{"formula": "zinc-blende InAs", "sg": "F-43m", "case": "Pb on In's site, charge +1, no free-carrier scattering, 1e20 defects/cm³", "xc": "r2SCAN + T-matrix and Boltzmann transport", "remark": "this method missed its lab check on dopants that give free carriers; the defect's scattering is probably a little low; the host's gap nearly or wholly closes in this functional", "thermal conductivity (lattice part, 200 K) [W/m-K]": 24.4, "thermal conductivity (lattice part, 400 K) [W/m-K]": 12.7, "thermal conductivity (lattice part, 600 K) [W/m-K]": 8.25}
{"formula": "β-Ga2O3", "case": "point defect Pd_Ga, octahedral Ga site, +1 charge state, free-carrier scattering neglected, defect concentration 1×10²⁰ cm⁻³, directionally averaged", "xc": "r2SCAN + T-matrix and Boltzmann transport", "remark": "this method missed its lab check on dopants that give free carriers; the defect's scattering is probably a little low", "thermal conductivity (lattice part, 200 K) [W/m-K]": 29.1, "thermal conductivity (lattice part, 400 K) [W/m-K]": 12.9, "thermal conductivity (lattice part, 600 K) [W/m-K]": 8.37}
{"formula": "zinc-blende GeSi", "sg": "F-43m", "case": "Mg on Si's site, ordered model, neutral, 2 unpaired electrons, 1e20 defects/cm³", "xc": "r2SCAN + T-matrix and Boltzmann transport", "remark": "this method missed its lab check; leaves out scattering by the defect's spin or reorientation; the change in the bonds probably reaches beyond the atoms calculated; rough, as its electronic state depends on the k-points; the real, disordered material conducts heat much less well; sensitive to a small gap between the defect's levels", "thermal conductivity (lattice part, 200 K) [W/m-K]": 56.7, "thermal conductivity (lattice part, 400 K) [W/m-K]": 34.3, "thermal conductivity (lattice part, 600 K) [W/m-K]": 26.3}
{"formula": "rhombohedral ZnInGaO4 (zinc indium gallium oxide)", "sg": "R3m", "case": "point defect Rh_In, 1 × 10²⁰ neutral defects per cm³, ordered configuration, averaged over crystal directions", "xc": "PBEsol (partly with r2SCAN force constants) + T-matrix and Boltzmann transport", "remark": "the same calculation in r2SCAN missed its lab check; the real, disordered material conducts heat much less well", "thermal conductivity (lattice part, 200 K) [W/m-K]": 36.6, "thermal conductivity (lattice part, 400 K) [W/m-K]": 15.3, "thermal conductivity (lattice part, 600 K) [W/m-K]": 9.70}
{"formula": "ZnTe", "sg": "F-43m", "case": "P on Zn's site, charge +1, no free-carrier scattering, 1e20 defects/cm³", "xc": "r2SCAN + T-matrix and Boltzmann transport", "remark": "this method missed its lab check on dopants that give free carriers; the defect's scattering is probably a little low", "thermal conductivity (lattice part, 200 K) [W/m-K]": 9.90, "thermal conductivity (lattice part, 400 K) [W/m-K]": 5.92, "thermal conductivity (lattice part, 600 K) [W/m-K]": 4.19}
{"formula": "zinc-blende ZnSe", "case": "point defect As_Zn, N_defect = 1e20 cm^-3, charge state +1, free-carrier scattering omitted", "xc": "HSE06 (partly with r2SCAN force constants) + T-matrix and Boltzmann transport", "remark": "the same calculation in r2SCAN missed its lab check on dopants that give free carriers; the defect's scattering is probably a little low; from a small supercell, whose images affect the defect strongly", "thermal conductivity (lattice part, 200 K) [W/m-K]": 13.6, "thermal conductivity (lattice part, 400 K) [W/m-K]": 7.86, "thermal conductivity (lattice part, 600 K) [W/m-K]": 5.39}
{"formula": "4H-SiC", "sg": "P6_3mc", "case": "point defect Al_C, 4H, h-site C, charge +4, 1 unpaired electron, Al relaxed away from the site like an interstitial beside a vacancy, defect density 1e20 cm⁻³, without free-carrier scattering, averaged over crystal directions", "xc": "HSE06 (partly with r2SCAN force constants) + T-matrix and Boltzmann transport", "remark": "the same calculation in r2SCAN missed its lab check on dopants that give free carriers; the defect's scattering is probably a little low; leaves out scattering by the defect's spin or reorientation; rough, as its electronic state depends on the k-points", "thermal conductivity (lattice part, 200 K) [W/m-K]": 185, "thermal conductivity (lattice part, 400 K) [W/m-K]": 97.9, "thermal conductivity (lattice part, 600 K) [W/m-K]": 72.0}
{"formula": "cubic In2O3", "case": "point defect B_O, q = +5, B relaxed into a vacancy–B_i-like complex, phonon–electron scattering omitted, n_def = 1 × 10^20 cm^-3", "xc": "HSE06 (partly with r2SCAN force constants) + T-matrix and Boltzmann transport", "remark": "the same calculation in r2SCAN missed its lab check on dopants that give free carriers; the defect's scattering is probably a little low", "thermal conductivity (lattice part, 200 K) [W/m-K]": 12.0, "thermal conductivity (lattice part, 400 K) [W/m-K]": 6.71, "thermal conductivity (lattice part, 600 K) [W/m-K]": 4.96}
{"formula": "zinc-blende GaAs", "sg": "F-43m", "case": "Zr on Ga's site, neutral, 1 unpaired electron, 1e20 defects/cm³", "xc": "HSE06 (partly with r2SCAN force constants) + T-matrix and Boltzmann transport", "remark": "the same calculation in r2SCAN missed its lab check; leaves out scattering by the defect's spin or reorientation; from a small supercell, whose images affect the defect strongly", "thermal conductivity (lattice part, 200 K) [W/m-K]": 27.3, "thermal conductivity (lattice part, 400 K) [W/m-K]": 16.4, "thermal conductivity (lattice part, 600 K) [W/m-K]": 11.7}
{"formula": "BN", "sg": "F-43m", "case": "interstitial W, neutral, 1e20 defects/cm³", "xc": "PBEsol (partly with r2SCAN force constants) + T-matrix and Boltzmann transport", "remark": "the same calculation in r2SCAN missed its lab check; from a small supercell, whose images affect the defect strongly", "thermal conductivity (lattice part, 200 K) [W/m-K]": 193, "thermal conductivity (lattice part, 400 K) [W/m-K]": 147, "thermal conductivity (lattice part, 600 K) [W/m-K]": 143}
{"formula": "wurtzite AlN", "case": "point defect As_i, neutral spin-1/2 defects at 1×10²⁰ cm⁻³, direction-averaged", "xc": "PBEsol (partly with r2SCAN force constants) + T-matrix and Boltzmann transport", "remark": "the same calculation in r2SCAN missed its lab check; leaves out scattering by the defect's spin or reorientation", "thermal conductivity (lattice part, 200 K) [W/m-K]": 116, "thermal conductivity (lattice part, 400 K) [W/m-K]": 73.8, "thermal conductivity (lattice part, 600 K) [W/m-K]": 56.5}
{"formula": "β-Si3N4", "sg": "P6_3/m", "case": "point defect P_i, q = +2, S = 1/2, no electron-phonon scattering, defect density 1e20 cm⁻³, orientational average", "xc": "PBEsol (partly with r2SCAN force constants) + T-matrix and Boltzmann transport", "remark": "the same calculation in r2SCAN missed its lab check on dopants that give free carriers; the defect's scattering is probably a little low; leaves out scattering by the defect's spin or reorientation; this method makes the pure crystal's conductivity far too high", "thermal conductivity (lattice part, 200 K) [W/m-K]": 119, "thermal conductivity (lattice part, 400 K) [W/m-K]": 66.7, "thermal conductivity (lattice part, 600 K) [W/m-K]": 46.7}
{"formula": "zinc-blende InP", "case": "point defect W_In, charge 0, 1 unpaired e⁻, defect conc. 1E20/cm³", "xc": "r2SCAN + T-matrix and Boltzmann transport", "remark": "this method missed its lab check; leaves out scattering by the defect's spin or reorientation; sensitive to a small gap between the defect's levels", "thermal conductivity (lattice part, 200 K) [W/m-K]": 44.4, "thermal conductivity (lattice part, 400 K) [W/m-K]": 24.4, "thermal conductivity (lattice part, 600 K) [W/m-K]": 16.4}
{"formula": "diamond-cubic Ge", "sg": "Fd-3m", "case": "interstitial Co, charge +1, 2 unpaired electrons, no free-carrier scattering, 1e20 defects/cm³", "xc": "r2SCAN + T-matrix and Boltzmann transport", "remark": "this method missed its lab check on dopants that give free carriers; leaves out scattering by the defect's spin or reorientation", "thermal conductivity (lattice part, 200 K) [W/m-K]": 68.5, "thermal conductivity (lattice part, 400 K) [W/m-K]": 35.6, "thermal conductivity (lattice part, 600 K) [W/m-K]": 24.0}